At the r²SCAN level, an O atom (bonded to 2 Ga and 2 Zn; 2.79 Å from the defect) at an O vacancy holding one H (charge -1; as H on metal; the missing O was bonded to 3 Ga; nearest metals Ga at 1.8 Å, Ga at 1.9 Å, Ga at 2.3 Å, Zn at 3.1 Å and Zn at 3.2 Å) in amorphous gallium zinc oxide with an atomic Ga:Zn ratio of 1:1 (remark: not checked against measurements; a learned potential made the glass; metals trap two of the electrons, and in HSE06 such forms are almost never as stable as charge +1; without the cell's charged background, about 0.2 eV higher per unit of positive charge; with the core hole its sign may differ) shows an initial-state O 1s binding-energy shift (relative to its element's mean in the defect-free film) of 0.44 eV and an initial-state O 1s binding-energy shift (relative to the same atom without the defect) of -0.27 eV. At the r²SCAN level, substitutional Fe solute on the Mo site at a coherent (112) twin boundary in Mo [Im-3m] shows a Bader charge of Fe (on the site nearest the fault plane) of -0.02 e, a distance from Fe to its nearest atom (on the site nearest the fault plane) of 2.728 Å, a Bader charge of Fe (far from the fault) of 0.01 e, a distance from Fe to its nearest atom (far from the fault) of 2.721 Å and a relaxation volume (far from the fault) of -2.8 Å³. According to HSE06-D3(BJ)//r2SCAN+rVV10, the etch step (*Si)3Si• + CHF3(g) → (*Si)3SiF + CHF2(g) (the dangling bond taking F from CHF3) on F-terminated Si(111) with one F per top-layer Si atom (surface unit cell of 1.15 nm²) (remark: this method missed its lab check on barriers; semilocal DFT tends to lower or remove radicals' barriers) has an activation barrier (from the adsorbed state) of 1.16 eV, a transition-state energy (relative to the separated reactants) of 0.99 eV, a reverse barrier (from an intermediate) of 1.22 eV and an overall barrier (largest rise from any state to a later one, desorption included) of 1.16 eV. At the LDA on r2SCAN+rVV10 geometries level, the 180° domain wall on (21-30) in wurtzite ZnS (an IDB* with a kink every 2½ cells, whose step moves those kinks, at -4% biaxial strain across the polar axis) (remark: not checked against measurements) shows a wall energy of 272.4 mJ/m² and a barrier for the whole wall to move one step of 136.3 mJ/m².